First-principles data

- F2 Fe1 N1 (No. 12), (1 0 0) surface, terminated by N over N, from the bulk band edges: r2SCAN+U+rVV10 ionization energy 6.29 eV
- O14 Rh1 Si2 Sr8 (No. 5), (0 0 1) surface, terminated by SrO over O, from the bulk band edges: DFT-r2SCAN ionization energy 3.43 eV